First-principles data

| Formula | Symmetry | Functional | Calculated minimum direct energy gap [eV] |
|---|---|---|---|
| orthorhombic CaNb2O6 | No. 60 | HSE06 | 5.42 |